At the B2GP-PLYP-D3(BJ)//ωB97X-D3(BJ) level, the gas-phase dissociative electron attachment e⁻ + SiMe3(NC4H8) → SiMe3⁻ + NC4H8 (ligand: pyrrolidino) (remark: not checked against measurements) shows a 0 K thermochemical limit for the reaction of 3.27 eV.
According to rev-vdW-DF2//r²SCAN+rVV10, the reaction Ru(EtCp)2 → Ru(EtCp)* + EtCp* (Ru(EtCp)2 = bis(ethylcyclopentadienyl)ruthenium) at a full inhibitor layer of acetylacetone (enol) (bound by Hacac → C5H7O2* + ½ H2; 2.7 per nm²) on clean Co(0001) surface (1.47 nm² cell) (remark: not checked against measurements; from a constrained structure, not a true saddle) has a saddle-point energy relative to the isolated reactants of 4.49 eV, an activation barrier from the adsorbed state of 5.15 eV and an increase in TS energy caused by the inhibitor, relative to the uninhibited surface, each at its best site of 4.87 eV.
According to B2GP-PLYP-D3(BJ)//ωB97X-D3(BJ), the gas-phase ion-pair formation e⁻ + AlMe(NiPr2) → Al(NiPr2)⁺ + CH3⁻ + e⁻ (remark: not checked against measurements) has a 0 K thermochemical limit for the reaction of 9.02 eV.
According to HSE06-D3(BJ) on r²SCAN+rVV10 geometries, a bilayer of α-In2Se3 (fourfold side down) on α-In2Se3 (fourfold side up) in AcBbA AcCbA stacking (sites lettered from the bottom, anions in capitals) (remark: not checked against measurements; sensitive to the layer spacing, which this method didn't relax) has an energy relative to AcBbA BaAcB stacking of 137.73 meV per unit cell.
According to harmonic transition-state theory on r²SCAN+rVV10//rev-vdW-DF2, the reaction Ir(MeCp)* + H* → Ir* + MeCpH* on Ir(211) (MeCpH: 1-methylcyclopentadiene) (remark: the same calculation in rev-vdW-DF2 missed its lab check on barriers; the saddle is only one stage's, and another may be higher; the barrier may be too low, as DFT didn't follow the whole path; DFT didn't follow the whole path) has a lg(kf/s⁻¹) at 200 °C, site-normalised, unit coverages of -8.6, a lg(kf/s⁻¹) at 300 °C, site-normalised, unit coverages of -5.1, a lg(kf/s⁻¹) at 400 °C, site-normalised, unit coverages of -2.7 and a log10 of the reverse rate coefficient in s⁻¹ per surface site at 300 °C, for unit coverages of the reacting species of 0.2.
According to rev-vdW-DF2 on r²SCAN+rVV10 geometries, Rh (single atom) / pristine free-standing graphene (remark: the same calculation in r2SCAN+rVV10 missed its lab check) has an Eb at the lowest-energy site, relative to the free atom (positive = bound) of 1.77 eV and a saddle-point energy for permeation relative to the free atom of 6.37 eV.
According to RPBE//r²SCAN+rVV10, the reaction 1/2 O2(g) → O(surface) on O-covered Rh(100) at a coverage of 7.0 O atoms/nm², starting from the clean surface (1.15 nm² cell) (remark: r2SCAN+rVV10 missed its lab check) has a mean ΔE_rxn from zero up to this coverage of -1.59 eV and an avg. reaction energy, initial coverage 3.5 nm⁻², final coverage as stated of -1.48 eV.
At the PBE0-D3(BJ)//ωB97X-D3(BJ) level, the gas-phase ion-pair formation e⁻ + AlH2(OEt) → AlH2⁻ + OEt⁺ (rearranged) + e⁻ (remark: not checked against measurements) shows a 0 K thermochemical limit for the reaction of 10.03 eV.
According to PBEsol + Boltzmann transport with a constant mean free path, B2 ScCd [#221] (r2SCAN structure) (remark: the same calculation in r2SCAN missed its lab check) has a 295 K Hall concentration (unsigned, from the mean Hall coefficient) of 4.60 ×10²² cm⁻³ and a Hall mobility at 295 K normalized to a 1 nm mean free path of 1.18 cm²/(V s).
At the optB88-vdW//rev-vdW-DF2 level, the MoSi2(10-11) surface reaction SiHCl2* → SiCl2* + H* (hexagonal crystal structure, Si-terminated slab) (remark: the same calculation in rev-vdW-DF2 missed its lab check; the saddle is mainly another motion than the bond's breaking) shows a barrier height from the adsorbed reactant to the transition state of 0.01 eV.
At the HSE06 ΔSCF on r²SCAN+rVV10 geometries level, a surface Ga atom (bonded to 4 O; 1.6 Å below the adsorbate-free surface's top heavy atom) beside the adsorbed product of the step O-ZnEt* + H2O → O-Zn(OH)* + C2H6 (earlier: ZnEt2 binds at O-H and loses Et as C2H6) on OH-terminated amorphous InGaZnO4 (6.9 OH nm⁻²) (coverage 0.86 per nm²) (remark: its lab check passed, but had no case like this; one small patch, and a learned potential made the glass; the surface is metastable, as it has a lower form; the product may have lower forms) shows a Ga 2p3/2 CLS relative to the substrate component of 0.55 eV.
According to transition-state theory on rev-vdW-DF2//r²SCAN+rVV10, (cyclopentadienyl)tris(dimethylamido)hafnium adsorbed on amorphous HfO2 surface with an OH density of 6.7 nm⁻² (1.19 nm² cell) (remark: not checked against measurements; includes a rearrangement of the surface; one patch of a glass that a learned potential made) has an Arrhenius activation energy of molecular desorption at 250 °C of 1.32 eV, a log10(k_des/s⁻¹) for molecular desorption at 150 °C of 7.8, a log10(k_des/s⁻¹) for molecular desorption at 250 °C of 10.8 and a log10(k_des/s⁻¹) for molecular desorption at 350 °C of 12.9.
According to r2SCAN, a freestanding 1.18-nm-thick (111)-oriented thin film of scandium trialuminide [#221] (5 atomic layers) has a N(EF) of 0.329 states/(eV atom).
According to harmonic transition-state theory on rev-vdW-DF2, the reaction MoO2(acac)2* + O* → MoO2(acac)* + CH3C(O)2CHC(CH3)O* on Mo(321) (acac: acetylacetonate) (remark: this method missed its lab check on barriers; the barrier may be far too high, as the path may not begin at the reactant's lowest pose; only an estimate, as no saddle converged) has a lg(kf/s⁻¹) at 200 °C, site-normalised, unit coverages of -11.3, a lg(kf/s⁻¹) at 300 °C, site-normalised, unit coverages of -7.2, a lg(kf/s⁻¹) at 400 °C, site-normalised, unit coverages of -4.3 and a log10 of the reverse rate coefficient in s⁻¹ per surface site at 300 °C, for unit coverages of the reacting species of -14.3.
At the transition-state theory on ωB97M-V//r²SCAN+rVV10 level, the ligand transfer Cl* + H(Me2amd) → Me2amd* + HCl (Me2amd = N,N'-dimethylacetamidinate), which hands Me2amd to a top Cu atom (originally bonded to 3 Cl) on CuCl(110) (1.60 nm² cell) (remark: r2SCAN+rVV10 missed its lab check on barriers; a higher saddle may lie on the way; the products lie above the transition state; the whole slab distorted, so it may not be the real surface) shows a lg(k/s⁻¹) at 150 °C, reactant already adsorbed of -7.6, a lg(k/s⁻¹) at 250 °C, reactant already adsorbed of -3.9 and a lg(k/s⁻¹) at 350 °C, reactant already adsorbed of -1.3.
According to ωB97X-D3(BJ), gaseous BHCl (name: chlorohydridoboron) has a B partial atomic charge (Hirshfeld) of 0.08 e, a H partial atomic charge (Hirshfeld) of -0.04 e, a Cl partial atomic charge (Hirshfeld) of -0.04 e, an unpaired spin population on boron from Hirshfeld analysis of 0.78, an unpaired spin population on hydrogen from Hirshfeld analysis of 0.08 and an unpaired spin population on chlorine from Hirshfeld analysis of 0.14.
At the ωB97X-D3(BJ) level, the reactant complex of the gas-phase abstraction NbF5 + H → NbF4 + HF (doublet) shows a r_Nb–F (bond cleaved in the reaction) of 1.83 angstrom, a Mayer bond order (MBO) of the Nb–F bond cleaved during the reaction of 0.97, a r_H–F (bond formed during the reaction) of 3.30 angstrom and a Mayer bond order of the H–F bond formed in the reaction of 0.00.
According to ωB97M-V//ωB97X-D3(BJ), the electron-impact fragmentation of BHF2 gas into the cation BHF⁺ and the atomic anion F⁻ (remark: not checked against measurements) has a 0 K thermochemical limit for the reaction of 11.93 eV.
At the scalar-relativistic Hartree-Fock level, an isolated neutral Cr–Kr atom pair (lowest electronic state found, spin-unrestricted) (remark: unlike r2SCAN's) shows a difference between the numbers of majority- and minority-spin electrons at 0.35 Å of 2, a difference between the numbers of majority- and minority-spin electrons at 1 Å of 4 and a difference between the numbers of majority- and minority-spin electrons at 1.6 Å of 6.
At the optB88-vdW//rev-vdW-DF2 level, zinc-blende AlP [F-43m] (remark: not checked against measurements; has imaginary modes) shows an enthalpy of formation at 298 K from solid Al and black phosphorus (harmonic approximation) of -0.762 eV atom⁻¹.
At the PBEsol level, polar orthorhombic (Pca21) HfO2 with Ce on 6.25% of the cation sites ((111) film at -3% biaxial strain, one quasi-random Hf30Ce2O64 cell, single domain, axis 1 the long one and 3 along the polarization as counted from fluorite) (remark: not checked against measurements) shows a piezoelectric coefficient e33 of -2.04 C/m², a piezoelectric coefficient e31 of -1.10 C/m², a piezoelectric coefficient e32 of -1.60 C/m², a piezoelectric coefficient e15 of -0.06 C/m² and a piezoelectric coefficient e24 of 0.82 C/m².
According to binary-encounter-Bethe (BEB) theory on Hartree-Fock orbitals with an ωB97M-V threshold, gaseous Mo(iPrCp) (name: (isopropylcyclopentadienyl)molybdenum) (remark: not checked against measurements; Hartree-Fock's electronic state may differ from DFT's) has a σ_max (total electron-impact ionization) of 24.1 Å² and an energy of the electron-impact ionisation cross-section maximum of 70 eV.
At the ωB97M-V//ωB97X-D3(BJ) level, the gas-phase dissociation TeH(SiMe3) → TeH + SiMe3 (remark: not checked against measurements) shows a 0 K bond dissociation energy of 2.94 eV.
At the scalar-relativistic Hartree-Fock level, an isolated neutral Rb–Sr atom pair (lowest electronic state found, relative to the separate atoms) (remark: not checked against measurements) shows an interaction potential at an internuclear distance of 0.7 Å of 712.8 eV, an interaction potential at an internuclear distance of 0.8 Å of 455.0 eV, an interaction potential at an internuclear distance of 0.9 Å of 305.3 eV, an interaction potential at an internuclear distance of 1 Å of 210.5 eV, an interaction potential at an internuclear distance of 1.1 Å of 147.1 eV and an interaction potential at an internuclear distance of 1.2 Å of 105.2 eV.
According to LAK with a full core hole on r²SCAN geometries, an O atom (neighbours Ga at 1.92 Å (which has 4 O), Ga at 2.09 Å (5 O), In at 2.25 Å (6 O), In at 2.28 Å (6 O)) in amorphous In-Ga-O with In:Ga = 1:1 (defect-free, quenched sample 1, 1 eV broadening, energy scale calibrated to ZnO's measured peak) (remark: such values missed their lab check; a learned potential made the glass) has an oxygen K-edge XAS onset (0.25 Mb cross-section threshold) of 532.48 eV, a centre of gravity of the oxygen K-edge X-ray absorption spectrum over 528–548 eV of 538.24 eV, a photon energy of the 1st of 3 absorption maxima at the oxygen K edge of 533.9 eV, a position of the 2nd of 3 oxygen K-edge absorption peaks of 537.3 eV and an energy position of peak 3 of 3 in the O K-edge absorption spectrum of 539.2 eV.
According to ωB97M-V//ωB97X-D3(BJ), gaseous InMe2(NEtMe) (name: (ethylmethylamido)dimethylindium) has an In(5p) character of the attached electron's orbital at the anion's equilibrium geometry of 45 %, an In(5s) character of the attached electron's orbital at the anion's equilibrium geometry of 20 %, a C(2p) character of the attached electron's orbital at the anion's equilibrium geometry of 9 %, a N(2p) character of the attached electron's orbital at the anion's equilibrium geometry of 8 %, a H(1s) character of the attached electron's orbital at the anion's equilibrium geometry of 6 % and a proportion of the added electron's orbital lying outside the occupied shells of the free atoms at the optimized anion geometry of 9 %.
According to r2SCAN, the Si_Al–F_Al pair (with F off-center) in aluminium [#225] (108-site supercell, 3.34 Å apart, on lattice sites 4.88 Å apart, sharing 2 host neighbours, F beside 3 Al) has a minimum F-Al distance of 1.94 angstrom and an offset Δr(F) from the lattice site of 1.58 angstrom.
At the CCSD(T)//ωB97X-D3(BJ) level, the gas-phase dissociative electron attachment e⁻ + AsHPh → AsPh⁻ + H (remark: not checked against measurements) shows a 0 K thermochemical limit for the reaction of 1.67 eV.
At the LDA level, wurtzite-type GaN with yttrium substituted on 8.33% of the cation sites ((0001) film at +3% biaxial strain, one quasi-random Ga44Y4N48 cell, single domain) (remark: the same calculation in r2SCAN+rVV10 missed its lab check) shows a d33,f along the film normal of 5.53 pm/V.
At the PBE0-D3(BJ) level, the gas-phase reaction GeMe3(NEt2) → GeMe3 + NEt2 shows a R(Ge-N_LG) in the reactant, LG = leaving group of 1.843 angstrom, a Σ(Wiberg-Mayer bond orders) to the leaving ligand of 0.84, a relaxed stretching force constant of the bond being broken of 310 N/m, a sum of Bader atomic charges over the leaving ligand in the reactant of -0.57 e and an electronic dissociation energy to frozen fragments of 324 kJ mol⁻¹.
At the r2SCAN level, W bicrystal (bcc) with C interstitial at its asymmetric Σ27 (1 -4 1)/(-11 -4 5) boundary, 35.4° (site ranked 3 of 77 from the most stable by a learned potential, 0.78 solute atoms per nm²) (remark: the solute changed the boundary's structure) shows a minimum C-W distance of 2.08 angstrom, a net atomic charge of the C solute from Bader analysis of -1.55 e and a Voronoi cell volume of the C solute of 11.8 Å³.
At the RPBE//r²SCAN+rVV10 level, the reaction Si* + F* + Hhfac(g) → Si(hfac)* + HF(g) at a top Si atom (originally bonded to 3 O and 1 F) on α-cristobalite SiO2(101) with 4.9 F atoms per nm² (1.63 nm² cell) (remark: not checked against measurements) shows an energy of reaction for ligand uptake of 1.35 eV.